Crystal	Space group	System	Theory	Remark	Result
Pd2NiSn4	R-3m	+1.5% uniaxial strain along [1-100]	r²SCAN	-	cell parameter a 4.249 Å; density 8.723 g/cm³; average nearest-neighbor distance 2.640 Å; average Poisson strain -0.561 %
LaPdCuZn	R3m	-	HSE06	-	lowest optical-branch frequency at the BZ center (negative for an imaginary mode) 82.61 cm^-1
MgCdZnSe₂S	P1, #1	P1 chemical order, 56% hetero-pairs	SevenNet-l3i5 (machine-learned potential)	-	Hill-averaged shear modulus GH 16.74 GPa; Hill-averaged Young's modulus 45.21 GPa; highest zone-center phonon frequency of the computed cell 319.2 cm^-1; configurational energy (C2 ordering taken as zero) -0.097 meV atom⁻¹; Voigt-Reuss-Hill Poisson ratio ν_VRH 0.351; polycrystalline P-wave velocity 4.134 km/s
MgHfPt₄Ga₂	Amm2, #38	-	PBEsol	-	electronic density of states near the Fermi level (within about 0.2 eV) 0.303 states/eV per atom
RbKPb₂As₂	P3m1, #156	-	rev-vdW-DF2	doubtful: it includes the strain energy of another functional's geometry	E_f -0.34 eV/atom
TlAlW₂O₈	P3̄m1, #164	-	r²SCAN	doubtful: two programs disagree under PBEsol	extinction coefficient k at 193 nm 1.060
Lu₃CAs	Cmcm, #63	-	PET-OMat-S (machine-learned potential)	-	E_f -0.82 eV/atom
Hf₃NiCo₂	P3̄m1, #164	-	PET-OMat-S (machine-learned potential)	-	B0 150 GPa
Pt₄SnS₆Se₄	P3m1, #156	P = 0.5 GPa	rev-vdW-DF2	-	calculated band-gap energy 0.00 eV
Mn₂CrTe₆	C2/m, #12	constrained to the V₂CrTe₆ lattice	rev-vdW-DF2	-	electronic density of states near the Fermi level (within about 0.2 eV) 0.568 states/eV per atom; spin polarization around the Fermi energy -4.97 %; max. atomic spin moment ms 2.721 μ_B
LaZrNO₂	Imma, #74	-	MACE-MPA-0+D3(BJ) (machine-learned potential)	-	total energy with respect to the Pmma structure -115.1 meV atom⁻¹
ReFeCoGe	F-43m	-	HISS	-	B0 216 GPa
CsNa₂AsO₄	I4̄2m, #121	-	HSE06	-	average volume per atom 17.0 Å³/atom
Sr₂RhCdN	P4/mmm, #123	-	PBEsol	without LO-TO splitting	top zone-centre optical mode 730 cm^-1
Al₅Pt₄Mn	P4/mmm, #123	-	r²SCAN	-	net magnetization 0.23 μB per atom
AgCu	P2₁/m, #11	under uniaxial strain of +1.5% in the [001] direction	r2SCAN+rVV10	-	electronic density of states near the Fermi level (within about 0.2 eV) 0.292 states/eV per atom